DFT results

[r2SCAN] CaY4S7 (Cm) (remark: signs depend on the cell's orientation): e31 component of the piezoelectric stress tensor = -0.42 C/m2, e32 component of the piezoelectric stress tensor = 0.02 C/m2, e33 component of the piezoelectric stress tensor = -0.19 C/m2, e35 component of the piezoelectric stress tensor = -1.14 C/m2